TM gives SrNiCoSn2 (space group P4/nmm, No. 129) (ε_biax = +0.5% in the (001) plane) a D(E) averaged from about 0.2 eV below to about 0.2 eV above EF of 0.876 states/eV per atom.
hybrid DFT (HSE06) gives Sc5GaTe4 (space group I4/m) (at 0.5 GPa) a D(E) averaged from about 0.2 eV below to about 0.2 eV above EF of 0.355 states/eV per atom.